DFT results

Crystal & Space group & Functional & Electrons per atom (filled shells, Yb 5d) & Band centre from the Fermi level (filled shells, Yb 5d) [eV] & Electrons per atom (filled shells, Yb 4f) & Band centre from the Fermi level (filled shells, Yb 4f) [eV] & Electrons per atom (filled shells, In 5s) & Band centre from the Fermi level (filled shells, In 5s) [eV] \\
\hline
LiYb2InGe2 & Pnma & r2SCAN & 1.8 & -3.88 & 13.8 & -0.33 & 0.9 & -6.81 \\